{"formula": "reaction cyclo[CH2CH2CH2CHCHCH]* → chd* + H* on Si-terminated TiSi(210) (axes b < c < a)", "case": "chd: 1,3-cyclohexadiene", "xc": "rev-vdW-DF2", "remark": "this method missed its lab check", "activation barrier from the adsorbed reactant [eV]": 0.81}